Relaxed structures from a DFT study of an ordered monolayer of the alkyne C6H10 (C-H* + R-C≡CH → C-CH=CHR*, R = butyl) on diamond(111), with one H on each top C atom

They can include metastable forms, forms that only their symmetry keeps from distorting, and reference structures, such as a clean host or a free molecule. Many lattices were held, and may come from another functional. Learned potentials proposed many of the starting structures, and made any amorphous part.

A slab (54 C and 34 H atoms), relaxed in rev-vdW-DF2 with the first 21 atoms held:
88
Lattice="-8.8039 -2.1784 0 0 -4.3568 0 0 0 36" pbc="T T F"
H -7.546 -5.809 1
H -6.289 -3.631 1
H -3.773 -3.631 1
H -1.258 -3.631 1
H -5.031 -1.452 1
H -2.515 -1.452 1
H 0 -1.452 1
C -7.546 -5.809 2.101
C -6.289 -3.631 2.101
C -3.773 -3.631 2.101
C -1.258 -3.631 2.101
C -5.031 -1.452 2.101
C -2.515 -1.452 2.101
C 0 -1.452 2.101
C -7.546 -4.357 2.614
C -5.031 -4.357 2.614
C -2.515 -4.357 2.614
C -6.289 -2.178 2.614
C -3.773 -2.178 2.614
C -1.258 -2.178 2.614
C 0 0 2.614
C -7.545 -4.356 4.155
C -5.03 -4.358 4.163
C -2.516 -4.356 4.163
C -6.288 -2.178 4.162
C -3.774 -2.18 4.162
C -1.26 -2.177 4.157
C 0 -0.001 4.16
C -6.289 -5.076 4.677
C -3.769 -5.088 4.679
C -7.541 -2.906 4.675
C -5.035 -2.909 4.679
C -2.516 -2.899 4.677
C 0 -2.904 4.661
C -1.263 -0.727 4.679
C -6.291 -5.083 6.23
C -3.774 -5.086 6.23
C -7.546 -2.903 6.226
C -5.029 -2.908 6.231
C -2.512 -2.905 6.228
C 0 -2.902 6.193
C -1.256 -0.723 6.236
C -7.557 -5.804 6.699
C -8.803 -3.636 6.694
C -3.772 -3.637 6.708
C -1.248 -3.622 6.701
C -5.038 -1.456 6.707
C -6.286 -3.628 6.782
C -2.505 -1.448 6.782
H -7.585 -5.769 7.807
H -3.765 -3.664 7.807
H -1.227 -3.574 7.802
H -5.077 -1.474 7.806
H -0.006 -1.506 7.793
C -6.397 -3.589 8.309
C -2.594 -1.509 8.307
H -7.312 -3.091 8.646
H -3.468 -2.074 8.65
H -0.949 -0.45 9.197
H -4.748 -4.601 9.265
C -1.864 -1.038 9.331
C -5.707 -4.081 9.355
C -6.293 -4.029 10.741
H -7.225 -3.434 10.709
H -3.19 -1.874 10.776
C -2.269 -1.263 10.759
H -6.604 -5.059 11.027
H -0.82 -2.84 11.145
H -2.529 -4.647 11.222
H -5.093 -2.449 11.616
C -1.203 -1.926 11.642
H -0.336 -1.248 11.749
H -4.454 -4.077 11.891
C -5.389 -3.489 11.852
H -2.61 -2.972 12.891
C -1.758 -2.283 13.022
C -6.076 -3.529 13.217
H -6.987 -2.902 13.178
H -6.426 -4.56 13.41
H -0.268 -3.803 13.5
H -2.179 -1.372 13.49
C -0.731 -2.913 13.96
H -8.726 -4.384 14.201
H -4.831 -2.034 14.213
C -5.189 -3.065 14.372
H -4.302 -3.712 14.475
H -1.193 -3.231 14.909
H -5.732 -3.089 15.33

A slab (54 C and 34 H atoms), relaxed in rev-vdW-DF2 with the first 21 atoms held:
88
Lattice="-8.8039 -2.1784 0 0 -4.3568 0 0 0 36" pbc="T T F"
H -7.546 -5.809 1
H -6.289 -3.631 1
H -3.773 -3.631 1
H -1.258 -3.631 1
H -5.031 -1.452 1
H -2.515 -1.452 1
H 0 -1.452 1
C -7.546 -5.809 2.101
C -6.289 -3.631 2.101
C -3.773 -3.631 2.101
C -1.258 -3.631 2.101
C -5.031 -1.452 2.101
C -2.515 -1.452 2.101
C 0 -1.452 2.101
C -7.546 -4.357 2.614
C -5.031 -4.357 2.614
C -2.515 -4.357 2.614
C -6.289 -2.178 2.614
C -3.773 -2.178 2.614
C -1.258 -2.178 2.614
C 0 0 2.614
C -7.546 -4.356 4.155
C -5.031 -4.357 4.161
C -2.514 -4.356 4.162
C -6.289 -2.178 4.162
C -3.773 -2.179 4.161
C -1.259 -2.177 4.159
C 0 -0.002 4.163
C -6.292 -5.077 4.675
C -3.768 -5.087 4.672
C -7.541 -2.909 4.676
C -5.035 -2.906 4.678
C -2.515 -2.899 4.678
C 0 -2.904 4.667
C -1.262 -0.727 4.681
C -6.295 -5.084 6.224
C -3.773 -5.084 6.215
C -7.549 -2.907 6.227
C -5.032 -2.905 6.23
C -2.513 -2.905 6.23
C 0.001 -2.902 6.207
C -1.256 -0.724 6.24
C -7.554 -5.812 6.704
C -8.801 -3.632 6.705
C -3.772 -3.64 6.702
C -1.249 -3.623 6.708
C -5.036 -1.443 6.698
C -6.29 -3.637 6.778
C -2.508 -1.447 6.779
H -7.567 -5.831 7.809
H -3.763 -3.701 7.803
H -8.792 -3.643 7.805
H -1.234 -3.583 7.811
H -5.056 -1.376 7.796
C -6.215 -3.543 8.304
C -2.625 -1.515 8.301
H -5.402 -2.888 8.632
H -3.499 -2.092 8.611
H -7.799 -4.626 9.295
H -1.03 -0.461 9.286
C -6.936 -3.954 9.362
C -1.948 -1.056 9.364
H -5.827 -2.647 10.624
C -6.64 -3.388 10.726
H -3.345 -1.952 10.713
C -2.419 -1.346 10.765
H -1.049 -2.993 11.109
H -7.526 -2.806 11.055
H -2.694 -4.758 11.275
H -5.363 -4.922 11.562
C -1.386 -2.077 11.634
H -0.488 -1.444 11.749
C -6.274 -4.363 11.848
H -7.072 -5.115 11.984
H -2.802 -3.11 12.902
H -5.271 -2.831 12.982
C -1.925 -2.444 13.017
C -6.03 -3.614 13.16
H -0.474 -4.023 13.424
H -6.954 -3.073 13.44
H -2.302 -1.53 13.514
C -0.876 -3.114 13.904
H -4.643 -5.024 14.084
H -0.027 -2.436 14.091
C -5.582 -4.496 14.323
H -6.338 -5.261 14.564
H -1.294 -3.408 14.88
H -5.407 -3.897 15.23

A slab (54 C and 34 H atoms), relaxed in rev-vdW-DF2 with the first 21 atoms held:
88
Lattice="-8.8039 -2.1784 0 0 -4.3568 0 0 0 36" pbc="T T F"
H -7.546 -5.809 1
H -6.289 -3.631 1
H -3.773 -3.631 1
H -1.258 -3.631 1
H -5.031 -1.452 1
H -2.515 -1.452 1
H 0 -1.452 1
C -7.546 -5.809 2.101
C -6.289 -3.631 2.101
C -3.773 -3.631 2.101
C -1.258 -3.631 2.101
C -5.031 -1.452 2.101
C -2.515 -1.452 2.101
C 0 -1.452 2.101
C -7.546 -4.357 2.614
C -5.031 -4.357 2.614
C -2.515 -4.357 2.614
C -6.289 -2.178 2.614
C -3.773 -2.178 2.614
C -1.258 -2.178 2.614
C 0 0 2.614
C -7.546 -4.358 4.163
C -5.031 -4.357 4.163
C -2.516 -4.358 4.16
C 0 -4.356 4.162
C -6.29 -2.18 4.162
C -3.775 -2.177 4.157
C -1.256 -2.177 4.155
C -6.284 -5.088 4.679
C -3.778 -5.084 4.679
C -7.551 -2.909 4.679
C -5.031 -2.899 4.677
C -2.515 -2.904 4.66
C -0.001 -2.898 4.677
C -1.253 -0.728 4.675
C -6.29 -5.087 6.23
C -3.771 -5.081 6.236
C -7.545 -2.908 6.231
C -5.028 -2.905 6.228
C -2.516 -2.902 6.192
C -0.002 -2.905 6.229
C -1.257 -0.725 6.225
C -7.553 -5.813 6.708
C -6.287 -3.637 6.708
C -3.763 -3.622 6.701
C -1.268 -3.625 6.698
C -2.513 -1.458 6.694
C -8.801 -3.629 6.782
C -5.02 -1.448 6.781
H -7.591 -5.83 7.806
H -6.281 -3.664 7.807
H -3.741 -3.573 7.802
H -1.297 -3.588 7.806
H -2.518 -1.506 7.792
C -5.106 -1.512 8.306
C -0.106 -1.404 8.31
H -1.009 -0.882 8.647
H -5.978 -2.078 8.652
H -3.455 -4.814 9.19
C -4.367 -5.406 9.327
H -7.278 -4.622 9.265
C -8.224 -4.078 9.357
C -8.789 -3.982 10.75
H -0.908 -1.197 10.714
H -5.676 -1.896 10.78
C -4.749 -1.297 10.757
H -3.315 -2.901 11.073
H -0.301 -2.818 11.074
H -4.988 -4.688 11.246
H -7.551 -2.389 11.541
C -3.674 -1.995 11.601
H -2.795 -1.334 11.705
C -7.859 -3.413 11.826
H -6.935 -4.016 11.878
H -5.069 -3.049 12.855
C -4.203 -2.377 12.984
H -0.637 -0.576 13.135
C -8.528 -3.377 13.2
H -2.756 -3.955 13.405
H -0.068 -2.218 13.456
H -4.599 -1.473 13.483
C -3.167 -3.048 13.882
H -2.323 -2.373 14.091
H -7.257 -1.835 14.077
C -7.63 -2.845 14.315
H -6.751 -3.494 14.464
H -3.606 -3.348 14.847
H -8.168 -2.787 15.274

A slab (30 C and 18 H atoms), relaxed in rev-vdW-DF2 with the first 12 atoms held:
48
Lattice="-5.0308 0 0 0 -4.3568 0 0 0 36" pbc="T T F"
H -3.773 -3.631 1
H -1.258 -3.631 1
H -2.515 -1.452 1
H 0 -1.452 1
C -3.773 -3.631 2.101
C -1.258 -3.631 2.101
C -2.515 -1.452 2.101
C 0 -1.452 2.101
C -3.773 -2.178 2.614
C -1.258 -2.178 2.614
C -2.515 0 2.614
C 0 0 2.614
C -2.515 -4.356 4.163
C -3.772 -2.178 4.156
C -1.259 -2.178 4.16
C 0 -0.002 4.163
C -5.03 -2.904 4.666
C -2.517 -2.899 4.679
C -3.767 -0.731 4.675
C -1.262 -0.728 4.681
C -2.517 -2.905 6.234
C 0 -2.903 6.203
C -3.772 -0.729 6.223
C -1.256 -0.724 6.24
C -3.783 -3.639 6.702
C -1.251 -3.621 6.704
C -5.027 -1.455 6.703
C -2.508 -1.445 6.785
H -3.816 -3.684 7.807
H -1.231 -3.571 7.804
H -5.024 -1.471 7.803
C -2.585 -1.523 8.314
H -3.396 -2.169 8.664
H -1.009 -0.354 9.181
C -1.867 -1.019 9.33
H -2.952 -2.098 10.834
C -2.122 -1.371 10.768
H -0.521 -2.828 10.878
H -2.441 -0.469 11.332
C -0.871 -1.945 11.449
H -0.054 -1.2 11.389
C -1.1 -2.34 12.908
H -4.451 -3.725 13.05
H -1.889 -3.111 12.955
H -1.492 -1.467 13.465
C -4.865 -2.857 13.591
H -4.084 -2.08 13.616
H -0.031 -3.171 14.628

A slab (30 C and 18 H atoms), relaxed in rev-vdW-DF2 with the first 12 atoms held:
48
Lattice="2.5154 4.3568 0 -2.5154 4.3568 0 0 0 36" pbc="T T F"
H 0 2.905 1
H -1.258 5.083 1
H 1.258 5.083 1
H 0 7.261 1
C 0 2.905 2.101
C -1.258 5.083 2.101
C 1.258 5.083 2.101
C 0 7.261 2.101
C 0 0 2.614
C -1.258 2.178 2.614
C 1.258 2.178 2.614
C 0 4.357 2.614
C 0 0 4.168
C -1.257 2.179 4.158
C 1.257 2.179 4.159
C 0 4.356 4.157
C -0.001 1.459 4.679
C -1.252 3.628 4.677
C 1.252 3.628 4.678
C 0.001 5.807 4.667
C -0.002 1.453 6.232
C -1.257 3.631 6.229
C 1.257 3.63 6.23
C 0.001 5.807 6.207
C -1.258 5.086 6.704
C 1.258 5.083 6.711
C 0.002 7.258 6.693
C -0.011 2.909 6.784
H -1.243 5.09 7.804
H 1.249 5.091 7.822
H 0.02 7.236 7.787
C 0.095 2.892 8.312
H 1.063 2.519 8.662
H -1.705 3.667 9.191
C -0.693 3.268 9.331
H 0.842 3.036 10.814
C -0.236 3.273 10.763
H -0.05 5.429 10.815
H -0.758 2.486 11.345
C -0.513 4.629 11.426
H -1.603 4.823 11.402
H 1.091 4.61 12.875
C -0.009 4.724 12.866
H -0.014 6.904 12.981
H -0.407 3.874 13.45
C -0.401 6.037 13.542
H 1.019 1.785 13.59
H -0.011 6.102 14.57

A slab (30 C and 18 H atoms), relaxed in rev-vdW-DF2 with the first 12 atoms held:
48
Lattice="-5.0308 0 0 0 -4.3568 0 0 0 36" pbc="T T F"
H -3.773 -3.631 1
H -1.258 -3.631 1
H -2.515 -1.452 1
H 0 -1.452 1
C -3.773 -3.631 2.101
C -1.258 -3.631 2.101
C -2.515 -1.452 2.101
C 0 -1.452 2.101
C -3.773 -2.178 2.614
C -1.258 -2.178 2.614
C -2.515 0 2.614
C 0 0 2.614
C -0.002 -4.356 4.16
C -3.773 -2.181 4.162
C -1.257 -2.177 4.163
C -2.514 0 4.157
C -2.509 -2.908 4.675
C -0.005 -2.906 4.681
C -3.772 -0.726 4.666
C -1.259 -0.72 4.68
C -5.03 -2.902 6.239
C -2.514 -2.906 6.223
C -3.773 -0.725 6.202
C -1.259 -0.726 6.237
C -3.769 -3.634 6.697
C -2.526 -1.459 6.704
C -5.023 -1.443 6.707
C -1.251 -3.621 6.786
H -3.766 -3.659 7.793
H -2.557 -1.497 7.811
H -5.003 -1.4 7.808
C -1.336 -3.686 8.318
H -2.213 -4.236 8.667
H -4.657 -2.697 9.126
C -0.543 -3.265 9.314
H -2.267 -0.754 10.644
C -0.741 -3.564 10.775
H -2.887 -3.494 11.03
H -4.942 -4.229 11.086
C -2.054 -4.194 11.23
H -0.575 -2.631 11.352
H -3.65 -1.625 12.71
C -2.001 -0.192 12.72
H -1.193 -0.928 12.878
H -4.105 -4.35 13.258
H -1.708 -3.65 13.295
C -3.305 -0.748 13.286
H -3.184 -1.064 14.334

A slab (36 C and 20 H atoms), relaxed in rev-vdW-DF2 with the first 15 atoms held:
56
Lattice="-6.2885 2.1784 0 0 -4.3568 0 0 0 36" pbc="T T F"
H -1.258 -3.631 1
H -5.031 -1.452 1
H -2.515 -1.452 1
H 0 -1.452 1
H -3.773 0.726 1
C -1.258 -3.631 2.101
C -5.031 -1.452 2.101
C -2.515 -1.452 2.101
C 0 -1.452 2.101
C -3.773 0.726 2.101
C -3.773 -2.178 2.614
C -1.258 -2.178 2.614
C -5.031 0 2.614
C -2.515 0 2.614
C 0 0 2.614
C -6.287 -2.177 4.16
C -3.775 -2.178 4.159
C -1.256 -2.179 4.159
C -5.031 0.001 4.167
C -2.517 -0.001 4.157
C -2.517 -2.904 4.667
C -6.285 -0.728 4.684
C -3.777 -0.731 4.679
C -1.257 -0.725 4.664
C -5.03 1.458 4.682
C -2.516 -2.905 6.21
C -0.005 -2.903 6.249
C -3.77 -0.728 6.233
C -1.257 -0.724 6.199
C -5.031 1.452 6.239
C -1.272 -3.636 6.703
C -2.501 -1.453 6.698
C -0.009 -1.443 6.712
C -3.765 0.721 6.71
C -5.039 -1.445 6.789
H -1.322 -3.67 7.807
H -2.441 -1.442 7.807
H -0.032 -1.399 7.814
H -3.738 0.687 7.816
C -4.932 -1.501 8.313
H -4.019 -2.004 8.63
H -0.351 -2.75 9.207
C -5.688 -1.095 9.343
H -3.86 -2.909 10.543
H -3.163 -1.283 10.616
C -5.322 -1.323 10.788
C -3.948 -1.931 11.056
H -6.101 -1.965 11.252
H -5.403 -0.359 11.33
H -2.119 0.709 12.279
H -1.488 -1.993 12.419
C -3.66 -2.128 12.545
C -2.26 -2.684 12.797
H -4.418 -2.809 12.976
H -3.78 -1.165 13.075
H -2.067 -2.848 13.869

A slab (36 C and 20 H atoms), relaxed in rev-vdW-DF2 with the first 15 atoms held:
56
Lattice="-6.2885 2.1784 0 0 -4.3568 0 0 0 36" pbc="T T F"
H -1.258 -3.631 1
H -5.031 -1.452 1
H -2.515 -1.452 1
H 0 -1.452 1
H -3.773 0.726 1
C -1.258 -3.631 2.101
C -5.031 -1.452 2.101
C -2.515 -1.452 2.101
C 0 -1.452 2.101
C -3.773 0.726 2.101
C -3.773 -2.178 2.614
C -1.258 -2.178 2.614
C -5.031 0 2.614
C -2.515 0 2.614
C 0 0 2.614
C -3.772 -2.178 4.158
C -1.259 -2.177 4.161
C -5.029 -0.001 4.157
C -2.515 0 4.167
C -0.002 -0.001 4.159
C -2.517 -2.899 4.681
C 0 -2.904 4.664
C -3.769 -0.731 4.678
C -1.261 -0.728 4.685
C -5.03 1.453 4.667
C -2.517 -2.904 6.237
C -6.288 -0.723 6.199
C -3.776 -0.729 6.231
C -5.03 1.452 6.21
C -1.254 -0.724 6.25
C -1.249 -3.619 6.708
C -5.042 -1.453 6.7
C -6.273 0.722 6.703
C -3.782 0.719 6.707
C -2.51 -1.445 6.792
H -1.226 -3.561 7.806
H -5.088 -1.444 7.811
H -6.222 0.688 7.807
H -3.814 0.677 7.812
C -2.584 -1.522 8.321
H -3.402 -2.153 8.683
H -0.963 -0.39 9.125
C -1.828 -1.033 9.313
H -0.462 -2.918 10.717
C -1.996 -1.388 10.762
H -2.844 -2.086 10.894
H -6.151 0.87 11.124
C -0.7 -2.011 11.307
H -2.229 -0.482 11.358
H -5.409 -1.649 12.701
C -0.739 -2.366 12.792
H -1.551 -3.095 12.973
H -4.887 -0.018 13.176
C -5.697 -0.758 13.285
H -1 -1.465 13.378
H -5.743 -1.053 14.345

A slab (36 C and 20 H atoms), relaxed in rev-vdW-DF2 with the first 15 atoms held:
56
Lattice="-6.2885 2.1784 0 0 -4.3568 0 0 0 36" pbc="T T F"
H -1.258 -3.631 1
H -5.031 -1.452 1
H -2.515 -1.452 1
H 0 -1.452 1
H -3.773 0.726 1
C -1.258 -3.631 2.101
C -5.031 -1.452 2.101
C -2.515 -1.452 2.101
C 0 -1.452 2.101
C -3.773 0.726 2.101
C -3.773 -2.178 2.614
C -1.258 -2.178 2.614
C -5.031 0 2.614
C -2.515 0 2.614
C 0 0 2.614
C -3.771 -2.177 4.16
C -1.259 -2.178 4.159
C -5.029 -0.001 4.159
C -2.516 0 4.167
C -0.002 -0.001 4.158
C -2.514 -2.899 4.681
C -0.001 -2.904 4.668
C -3.77 -0.728 4.685
C -1.262 -0.731 4.678
C -5.03 1.454 4.664
C -2.515 -2.905 6.237
C 0 -2.905 6.211
C -3.777 -0.725 6.249
C -1.254 -0.729 6.232
C -5.03 1.455 6.199
C -1.249 -3.636 6.709
C -5.044 -1.457 6.704
C -6.274 0.726 6.699
C -3.782 0.736 6.71
C -2.524 -1.448 6.789
H -1.221 -3.673 7.814
H -5.09 -1.491 7.809
H -6.216 0.738 7.807
H -3.804 0.787 7.81
C -2.419 -1.499 8.313
H -1.526 -2.039 8.641
H -4.072 -0.472 9.198
C -3.14 -1.025 9.339
H -0.562 -1.396 10.441
H -1.107 0.259 10.728
C -2.705 -1.204 10.78
H -2.842 -2.259 11.093
C -1.253 -0.789 11.057
H -3.371 -0.615 11.435
H -5.005 1.042 12.196
H -5.529 -1.647 12.504
C -0.861 -0.928 12.527
H -1.021 -1.975 12.848
C -5.701 1.659 12.789
H -1.542 -0.313 13.146
H -5.428 1.549 13.85
